Simulation summary

At the hybrid DFT (HSE06) level, B3N2As in I-4m2, no. 119 (under uniaxial strain of +2.25% in the [110] direction, other dimensions fixed) shows a computed minimum direct band gap of 1.996 eV.
According to AM05, the calcium gold oxide Ca5Au2O8 in I4/mmm, no. 139 has a computed minimum direct band gap of 1.274 eV.